## amorphous HfO2 with 6.7 OH per nm² after the reaction O-H* + Ru(C6H6)(chd) → O-Ru(C6H6)(chd·H)*, reaction Ru(C6H6)(chd·H)* + H2 → RuH(C6H6)(chd·H)* + H* (with that H on an atom that held the fragment), supercell area 1.19 nm², p_gas = 10 Pa
transition-state theory on optB88-vdW//r2SCAN+rVV10 results
remark: not checked against measurements; a barrierless path may exist; a lower path may exist; one patch of a glass that a learned potential made; the product can fall back, so it assumes a further step that takes 1 s; with estimated vibrations
lg(r_net / s⁻¹) per site, competing pathways excluded, T = 150 °C: -18.2
lg(r_net / s⁻¹) per site, competing pathways excluded, T = 250 °C: -16.7
lg(r_net / s⁻¹) per site, competing pathways excluded, T = 350 °C: -15.8
lg(r_net / s⁻¹) per site, competing pathways excluded, T = 450 °C: -15.1

## amorphous SiO2 with 4.1 OH per nm², reaction O-[C10H23Si]* + Hf(NMe2)4 → O-Hf(NMe2)3* + [C10H23Si]NMe2 (Hf(NMe2)4 = tetrakis(dimethylamido)hafnium) at a full inhibitor layer of (dimethylamino)dimethyl(octyl)silane (bound by SiMe2(nOct)(NMe2) + H* → SiC10H23* + C2H7N; 2.8 per nm²), less one molecule per cell,, 1.45 nm² cell
optB88-vdW//r2SCAN+rVV10 results
remark: not checked against measurements; a higher saddle may lie on the way; an unconfirmed saddle; one patch of a glass that a learned potential made; the reference layer relaxed to a lower form; the slab has a lower form
transition-state energy relative to the separated reactants: 1.39 eV
reaction barrier from the adsorbed state: 2.55 eV

## bare TiN(100), reaction Ru(cymene)(chd) → Ru(cymene)* + chd* (Ru(cymene)(chd) = (1,3-cyclohexadiene)(p-cymene)ruthenium) at a full inhibitor layer of bis(dimethylamino)dimethylsilane (bound by SiMe2(NMe2)2 → SiC4H12N* + C2H6N*; 1.1 per nm²), 1.78 nm² cell, gas at 10 Pa
transition-state theory on optB88-vdW//r2SCAN+rVV10 results
remark: not checked against measurements; an unconfirmed saddle; other bonds change too; with estimated vibrations
Arrhenius activation energy at 250 °C, relative to the adsorbed state: 2.17 eV
log10 of the surface reaction rate constant relative to the adsorbed state, k in s⁻¹, T = 250 °C: -8.3
log10(forward TOF / s⁻¹) at 250 °C, without the back reaction: -14.4

## bare W(110), Mo(CO)6 adsorbed on a full inhibitor layer of benzenethiol (bound by PhSH → C6H5S* + ½ H2; 2.0 per nm²), less one molecule per cell,, 1.48 nm² cell
r2SCAN+rVV10 results
remark: the adsorbed molecule has taken so much charge that it has all but reacted
minimum interatomic distance between C of the adsorbed molecule and W of the substrate surface: 1.99 Å
precursor Mo height above the top non-hydrogen atom of the undisturbed layer: 0.3 Å
net QTAIM (Bader) charge of the adsorbed species: -3.27 e

## clean Cu(111), (benzene)(1,3-cyclohexadiene)ruthenium adsorbed, supercell area of 0.88 nm²
transition-state theory on rev-vdW-DF2//r2SCAN+rVV10 results
remark: this method missed its lab check on desorption
Arrhenius E_a for molecular desorption at 250 °C: 0.58 eV
base-10 logarithm of the rate constant for desorption of the intact molecule in s⁻¹ at 150 °C: 10.2
base-10 logarithm of the rate constant for desorption of the intact molecule in s⁻¹ at 250 °C: 11.5
base-10 logarithm of the rate constant for desorption of the intact molecule in s⁻¹ at 350 °C: 12.4
base-10 logarithm of the rate constant for desorption of the intact molecule in s⁻¹ at 450 °C: 13.0

## clean Ru(0001), reaction HfCl4 → HfCl3* + Cl* at a full inhibitor layer of p-toluidine (bound by toluidine → C7H8N* + ½ H2; 1.9 per nm²), less one molecule per cell,, supercell area 1.57 nm², p_gas = 10 Pa
transition-state theory on r2SCAN+rVV10 results
remark: not checked against measurements; with estimated vibrations
log10 A (s⁻¹), reaction from the adsorbed state, 250 °C: 13.1
log10 of the surface reaction rate constant relative to the adsorbed state, k in s⁻¹, T = 250 °C: 12.4